{"formula": "Ga2N2Ti5Zr", "sg": "Amm2", "xc": "DFT (PBEsol)", "Debye temperature derived from elastic moduli [K]": 586.9}